Calculations on WC-type VN (11-20) (8.2 Å slab) with PBE yield a surface energy of 3.22 J/m².
Calculations on monoclinic WMo4 (100) (#12) (19.4 Å slab) with BLYP (remark: doubtful: it includes the strain energy of another functional's geometry) yield a surface energy of 2.31 J/m².
With PBEsol, we obtain for tetragonal MoB (110) (#141) (5.5 Å slab) (remark: doubtful: it includes the strain energy of another functional's geometry) a surface energy of 3.27 J/m².
Calculations on monoclinic TaNbO5 (010) (#8) (7.7 Å slab) with PET-OMat-S (machine-learned potential) yield a surface energy of 0.61 J/m².
Calculations on the (11-20) surface of TiNiSi4 (R-3m) (9.1 Å film) with PBE (remark: doubtful: it includes the strain energy of another functional's geometry) yield a surface energy of 1.40 J/m².
With PET-OMat-S (machine-learned potential), we obtain for the (11-20) surface of TaNb2N3 (P-6m2) (7.3 Å film) a surface energy of 2.72 J/m².
With r2SCAN+rVV10, we obtain for the (001) surface of MnP-type NiSi (Pnma) (11.0 Å film) a surface energy of 2.32 J/m².
Calculations on cubic Pb (001) (#225) (14.8 Å slab) with PBEsol yield a surface energy of 0.40 J/m². When Pb (fcc, Fm-3m) is measured, the mean surface energy is 0.61 J/m² (best value, extrapolated to 0 K).